Simulation summary

We ran PBEsol on HSE06 geometries on F on O's site next to a vacancy of Sn in rutile SnO2 (P42/mnm) (charge -2, spin 1/2, about C1 symmetry, nucleus: Sn with 6 O at 2.06 to 2.08 Å, 3.57 Å from the atom with the most spin) (remark: the isotropic part lacks core polarization) and found that its a_iso(¹¹⁹Sn) is 36.3 MHz and its A_dip(¹¹⁹Sn) (A∥ = A_iso + 2A_dip) is -0.83 MHz.